Computed values

With ωB97X-D3(BJ), we obtain for gaseous Ti(iPr)Cl3⁺ (doublet, cation of: trichloro(isopropyl)titanium) a Ti–C distance (center to ligand) of 2.257 Å, a Ti–Cl distance (center to ligand) of 2.121 Å, a smallest C–Ti–Cl bond angle of 102 degrees, a largest C–Ti–Cl bond angle of 109 degrees, a smallest Cl–Ti–Cl bond angle of 111 degrees and a maximum Cl-Ti-Cl angle of 115 degrees.
With optB88-vdW//rev-vdW-DF2, we obtain for CH3N(CH)CH3 adsorbed on Cu(111) (remark: the same calculation in rev-vdW-DF2 missed its lab check) an E_f [CH4(g)/NH3(g)/H2(g) reference] of 3.43 eV.
With r2SCAN, we obtain for a Ga atom (bonded to 4 O at 1.84 to 1.89 Å) in amorphous In-Ga-Zn oxide (In:Ga:Zn = 1:2:1) (defect-free, quenched sample 3) (remark: such values missed their lab check; a learned potential made the glass) a ⁷¹Ga quadrupolar coupling constant C_Q of -9.5 MHz and a quadrupolar asymmetry of 0.66.
With LC-ωPBE-D3(BJ)/SMD//B3LYP-D4, we obtain for the oxidation of the Ge–Si bond in the SiGe cluster model Ge(SiH3)2F-SiH3 by H2O2 in aqueous solution (extra explicit H2O: 3, etchant: 1 mol/L, reaction type: multistep oxidation) (remark: this method missed its lab check; ωB97M-V's barriers for Ge and SiGe are far above those from measured etch rates) a maximum Gibbs energy rise from the reactants or any minimum to a later transition state at 25 °C of 122.5 kJ mol⁻¹ and a log10 k (Eyring, per bond, k in s⁻¹, 25 °C, 1 M etchant) of -8.7.
With HSE06, we obtain for Zn on Al's site near the interface of amorphous Al2O3 on amorphous InGaZn4O7 (5.2 Å into the amorphous Al2O3 from interface 1, at a site bonded to 4 O) (remark: one site in one model; a metastable level; the glass itself may hold the carrier; this method missed its lab check) a thermodynamic charge-state transition energy (0/-1) measured from the valence band top of amorphous InGaZn4O7 of 0.89 eV, a depth of the (0/-1) defect level below the conduction band edge of amorphous InGaZn4O7 of 1.59 eV, a thermodynamic charge-state transition energy (0/-1) measured from the valence band top of amorphous Al2O3 of 1.03 eV and a depth of the (0/-1) defect level below the conduction band edge of amorphous Al2O3 of 4.41 eV.
With ωB97M-V/SMD//B3LYP-D4 with no outer waters, we obtain for [Cu(HPO4)(H2O)4] (solvent: water) (square pyramidal, doublet, ligand bound by 1 phosphoryl O, protonated at phosphoryl O; ligand, in any protonation state: phosphate) a Wiberg bond order from Cu to the ligand's phosphoryl O of 0.27, a min. Cu–O(aqua) Wiberg bond order (WBO) of 0.07 and a largest Cu–O(water) Wiberg bond index of 0.19.
With r2SCAN+rVV10, we obtain for the etch step *Si + *NH2 + HF(g) → *Si-F + NH3(g) (HF turning NH2 into NH3; once the site has reacted with 2 HF) on pristine β-Si3N4(0001) (computational cell spanning 1.50 nm² in the surface plane) (remark: other bonds change too; the surface is metastable, as it has a lower form) a zero-point contribution to ΔE_rxn from separated reactants to separated products of -0.01 eV.
With r2SCAN ΔSCF on r2SCAN+rVV10 geometries, we obtain for an F atom (bonded to 2 Al of the surface) of reacted SF4 (split into S (on Al and Ni), 2 × F (on Al and Ni) and 2 × F (on Al)) on bare NiAl(110) surface (surface coverage 1.08 nm⁻²) (remark: its lab check passed, but had no case like this; other products may be lower) a binding energy of the F 1s photoemission line (zero at the Fermi level, calibrated using one measured line) of 684.98 eV.
Calculations on a free pair of neutral strontium and osmium atoms (spin-polarized (unrestricted), lowest state found) with scalar-relativistic MP2 (remark: unlike r2SCAN's) yield a net number of unpaired spins at a separation of 1.8 Å of 0.00.
Calculations on CH2CCH2 on Pt(111) with detailed balance with unit sticking on RPBE//rev-vdW-DF2 (remark: the same calculation in rev-vdW-DF2 missed its lab check on binding energies) yield a log10 k_des(200 °C) in s⁻¹ of 5.0, a log10 k_des(300 °C) in s⁻¹ of 7.2 and a log10 k_des(400 °C) in s⁻¹ of 8.8.
With r2SCAN + T-matrix and Boltzmann transport, we obtain for a chlorine-on-arsenic substitution (Cl_As) in zinc blende gallium(III) arsenide (q = +2, without phonon-carrier scattering) (remark: this method missed its lab check on dopants that give free carriers; the defect's scattering is probably a little low; rough, as a distortion around the defect is nearly unstable) a κ_L at 300 K with 1 × 10¹⁷ defects/cm³ of 42.4 W/(m K), a κ_ph (T = 300 K, n_def = 1 × 10¹⁸ cm⁻³) of 41.3 W/(m K), a lattice thermal conductivity at 300 K for a defect concentration of 1 × 10¹⁹ cm⁻³ of 34.8 W/(m K), a lattice thermal conductivity at 300 K for a defect concentration of 1 × 10²⁰ cm⁻³ of 19.4 W/(m K) and a 300 K lattice thermal conductivity at a defect density of 1E21 cm-3 of 7.01 W/(m K).
Calculations on gaseous P(NH2)3 with PBE0-D3(BJ) yield a r_min(P–N), centre to ligand of 1.693 Å, a longest center-to-ligand P-N distance of 1.726 Å, an IAO net atomic charge on the central phosphorus atom of 0.97 e and a QTAIM atomic charge q(P) at the central atom of 2.11 e.
With PBEsol on rescaled r2SCAN geometries, we obtain for an unsupported 1.3-nm-thick nanosheet with (110) faces, made of scandium trialuminide (Al3Sc) (#221) (9 atomic layers thick, Al-terminated top and bottom, current in the [1-10] direction at 300 K) (remark: not checked against measurements) a Sharvin conductance per width G_Sh/W at a Fermi-level offset of -0.2 eV of 7.27 G₀/nm, a Sharvin conductance per width G_Sh/W at a Fermi-level offset of -0.1 eV of 8.09 G₀/nm, a Sharvin conductance per width G_Sh/W at a Fermi-level offset of +0.1 eV of 7.02 G₀/nm and a Sharvin conductance per width G_Sh/W at a Fermi-level offset of +0.2 eV of 7.02 G₀/nm.
Calculations on a nitrogen interstitial defect (N_i) in copper dialuminide (CuAl2) (#140) (1 bar N2 atmosphere, in the absence of compound formation) with r2SCAN+rVV10 on rescaled r2SCAN geometries (remark: not checked against measurements; beyond the dilute limit, so only a formal value) yield a log₁₀ solubility of N (N/host atomic ratio) at 100 °C of 15.9, a log₁₀ solubility of N (N/host atomic ratio) at 400 °C of 6.6 and a log₁₀ solubility of N (N/host atomic ratio) at 800 °C of 2.3.
With PBE0-D3(BJ)/SMD//B3LYP-D4, we obtain for the oxidation of the Ga–P bond in the GaP cluster model Ga(OH)2(H2O)-PH2 by Br2 in aqueous solution (extra explicit H2O: 3, etchant: 1 mol/L, reaction type: multistep oxidation) (remark: this method missed its lab check; in ωB97M-V/SMD it lies below a neighboring minimum, so is no barrier from that side; the vibrations don't confirm a saddle; includes the metal's uptake of water; the metal may hold too few waters) a Gibbs energy of the third transition state relative to the separated reactants (Ga-Br forms and P-Br breaks, 25 °C) of -169.9 kJ/mol.
With ωB97M-V/SMD//B3LYP-D4 with 12 explicit outer waters and a learned potential's vibrations, we obtain for the aqueous conversion of [Ba(OH)2(H2O)5] (capped trigonal prismatic, singlet) to [Ba(OH)2(H2O)6] (dodecahedral, singlet) (water in the balanced reaction taken as liquid) (remark: not checked against measurements; unsure by about 10 kJ/mol) a standard-state Gibbs free energy change (25 °C) of 27.0 kJ mol⁻¹.
Calculations on the gas-phase reaction BMe2(CH2Ph) → BMe2 + CH2Ph with a collision-limit estimate on ωB97M(2)//PBE0-D3(BJ) (remark: not checked against measurements) yield a log10 of the upper limit to the high-pressure-limit rate constant (s⁻¹) at 200 °C of -23.2, a log10 of the upper limit to the high-pressure-limit rate constant (s⁻¹) at 300 °C of -15.7 and a log10 of the upper limit to the high-pressure-limit rate constant (s⁻¹) at 400 °C of -10.4.
Calculations on gaseous AlCp (name: (cyclopentadienyl)aluminium) with r2SCAN-D4//ωB97X-D3(BJ) (remark: not checked against measurements) yield a vertical IE of 7.74 eV and an adiabatic ionization potential of 7.34 eV.
With scalar-relativistic CCSD(T), we obtain for an isolated pair of neutral Cr and Br atoms (lowest electronic state found, head-on collision, by centre-of-mass energy) (remark: not checked against measurements; less sure, as one determinant describes the pair poorly) a minimum interatomic separation R_min in a collision at 100 eV of 1.032 Å.
Calculations on the oxidation of the Si–Si bond in the silicon cluster model SiH2(OH)–SiH3 by aqueous peracetic acid (extra explicit H2O: 3, etchant: 1 mol/L, reaction type: multistep oxidation) with r2SCAN-D4/SMD//B3LYP-D4 (remark: this method missed its lab check) yield a maximum Gibbs energy rise from the reactants or any minimum to a later transition state at 25 °C of 54.1 kJ mol⁻¹ and a log10 k (Eyring, per bond, k in s⁻¹, 25 °C, 1 M etchant) of 3.3.
With harmonic transition-state theory on r2SCAN+rVV10//rev-vdW-DF2, we obtain for the reaction Al(CH3)2ClI* → Al(CH3)2Cl* + I* on Al-terminated γ-TiAl(110) (remark: the same calculation in rev-vdW-DF2 missed its lab check on barriers; the slab's lower magnetic state isn't used) a 200 °C forward rate constant, log10(k/s⁻¹) of 6.3, a 300 °C forward rate constant, log10(k/s⁻¹) of 7.4, a 400 °C forward rate constant, log10(k/s⁻¹) of 8.2 and a log10(k_rev/s⁻¹) at 300 °C, per site at unit coverages of 5.3.
With RPBE, we obtain for an ordered alloy with C on 1 of 8 Si sites in Si (Fd-3m) (neutral Si7C cell of symmetry P-43m, in shear on (111) along [11-2], other stresses relaxed) a true (Cauchy) shear stress when sheared by 21% of 6.91 GPa, a true (Cauchy) shear stress when sheared by 24.5% of 7.08 GPa, a true (Cauchy) shear stress when sheared by 26.2% of 7.02 GPa and a true (Cauchy) shear stress when sheared by 28% of 6.74 GPa.
With r2SCAN+rVV10, we obtain for the reaction MoCl5 → MoCl4* + Cl* at a full inhibitor layer of butylphosphonic acid (bound by BuPO3H2 + OH* → PC4H10O3* + H2O; 3.3 per nm²) on amorphous HfO2 film surface with an areal OH density of 6.7/nm² (cell footprint 1.19 nm²) (remark: not checked against measurements; an unconfirmed saddle; one patch of a glass that a learned potential made) an apparent barrier (transition state vs. separated reactants) of 0.37 eV, an E_a from the adsorbed state of 0.95 eV and a ΔE‡ shift of the TS level by the inhibitor (inhibited − uninhibited, best site on each) of 2.95 eV.
Calculations on interstitial H (charge -1; 0.3 Å into the amorphous SiO2 from the interface; nearest its centre are H at 0.0 Å, Al at 1.6 Å and Al at 2.0 Å) in a stack of all-amorphous Al2O3-on-SiO2 stack with PBEsol on HSE06 geometries (remark: atoms' shifts narrowly missed their lab check; one small model of the interface; includes a wider rearrangement of the stack; atoms move off their sites) yield a change in O 1s binding energy on introducing the defect (initial-state model, single atom, higher in value of 2 kinds of site 2.7 Å from the defect centre) of -0.40 eV, an initial-state Al 2p binding energy shift due to the defect, for a single atom 2.7 Å from the defect centre of -0.40 eV, a defect-induced initial-state O 1s binding-energy shift for one atom 2.8 Å from the defect center (lower-valued of 2 site types at that distance) of -0.91 eV, a change in O 1s binding energy on introducing the defect (initial-state model, single atom, higher in value of 2 kinds of site 2.8 Å from the defect centre) of -0.60 eV, an initial-state O 1s binding energy shift due to the defect, for a single atom 3.2 Å from the defect centre of -0.38 eV and an initial-state Al 2p binding energy shift due to the defect, for a single atom 3.2 Å from the defect centre of -0.75 eV.
Calculations on an O vacancy near the interface of HfO2/SiO2 on the Si(001) substrate (SiO2 side of interface 1 between the upper Si(001) surface and amorphous SiO2, depth 2.2 Å, site coordinated to 2 Si) with HSE06 (remark: one site in one model) yield a net spin moment of the cell at charge 0 of 0.00 μB and a R_min(Si-Si) across the vacancy (charge 0) of 2.51 Å.
Calculations on the cleavage of the Ge–O bond by HF in water for the Ge(OH)3-OSi(OH)3 cluster model of oxidized SiGe (microsolvated by 3 extra waters, 1 mol/L etchant, associative route) with PBE0-D3(BJ)/SMD//B3LYP-D4 (remark: this method missed its lab check) yield a ΔG of the product complex vs. separated reactants (25 °C) of 11.1 kJ mol⁻¹.
With PBE0-D3(BJ)//ωB97X-D3(BJ), we obtain for the gas-phase electron-impact dissociative ionization GaCl3(CO) + e⁻ → CO⁺ + GaCl3 + 2e⁻ (remark: not checked against measurements) a thermodynamic energy threshold E_thr at 0 K of 14.32 eV.
With B2GP-PLYP-D3(BJ)//ωB97X-D3(BJ), we obtain for the gas-phase dissociative ionization e⁻ + Mo(Me-amd)2 → Mo(Me-amd) + Me-amd⁺ (rearranged) + 2 e⁻ (Me-amd: N,N'-dimethylacetamidinato) (remark: not checked against measurements) a thermodynamic energy threshold E_thr at 0 K of 13.16 eV.
Calculations on Sc-substituted m-phase Hf0.5Zr0.5O2 (P21/c) with a Sc cation fraction of 6.25% and a compensating O-vacancy fraction of 1.56% (polar-phase (001) in-plane lattice, ε_∥ = -2%, this phase in its lowest-energy epitaxial orientation, single quasirandom Hf15Zr15Sc2O63 supercell) with r2SCAN+rVV10 yield a ρ of 7.937 g/cm3 and an ω_eff of the polar phonons of 367 cm^-1.
With r2SCAN+rVV10, we obtain for the reaction [C2H5O]* + Hf(NMe2)4 → NMe2* + [C2H5O]Hf(NMe2)3 (Hf(NMe2)4 = tetrakis(dimethylamido)hafnium) at a full inhibitor layer of ethanol (bound by EtOH + OH* → C2H5O* + H2O; 5.4 per nm²), less one molecule per cell, on amorphous Al2O3 film surface with an areal OH density of 7.2/nm² (cell footprint 1.11 nm²) (remark: not checked against measurements; one patch of a glass that a learned potential made; the slab has a lower form) a reaction energy with the products still adsorbed, referenced to the separated reactants of -0.64 eV.
With r2SCAN, we obtain for gamma-ZrNiH3 (r²SCAN meta-GGA geometry, axes labelled b, c, a from longest to shortest) a ballistic conductance per unit area across the (001) plane of 0.509 ×10¹⁵ S/m², a ballistic conductance per unit area across the (100) plane of 0.564 ×10¹⁵ S/m², a ballistic conductance per unit area across the (010) plane of 0.459 ×10¹⁵ S/m², a ballistic conductance per unit area across the (110) plane of 0.565 ×10¹⁵ S/m², a ballistic conductance per unit area across the (101) plane of 0.578 ×10¹⁵ S/m² and a ballistic conductance per unit area across the (011) plane of 0.495 ×10¹⁵ S/m².
With r2SCAN, we obtain for a substitutional rhenium impurity (Re_Au) in gold (Au) (#225) (remark: the same calculation in PBEsol missed its lab check) a defect relaxation volume of -1.5 Å³, a formation energy sensitivity to equibiaxial tensile strain in the (111) plane, ∂E_form/∂ε of 8 meV/% and a strain coefficient of the formation energy for uniaxial stress along [100], tension positive of 1 meV/%.